Compound	Symmetry	Case	Functional	Remark	Result
CoNiCu2	Pmm2	-	DFT (r2SCAN)	-	density of states within about 0.2 eV of the Fermi energy 0.661 states/eV per atom; mean Fermi velocity ⟨v_F⟩ 3.727 10⁵ m/s; spin polarization ratio near the Fermi energy -48.51 %; maximum atom-resolved spin moment 1.974 Bohr magnetons
WSnSeTe3	P3m1	-	PBE+D3(BJ)	-	ρ 8.343 g/cm3; average nearest-neighbor distance ⟨d_NN⟩ 2.929 Å; lattice parameter a 3.386 Å; lattice parameter c 15.32 Å; mean bond length between the Sn site and its 6 nearest neighbours 3.257 Å
ScGeBiTe4	-	atomically thin sheet	DFT-PBEsol	doubtful	EA 4.80 eV
HfTiS4	Cmmm	+3% biaxial strain in the (001) plane	DFT-PBE	-	mean atomic volume 22.2 Å3/atom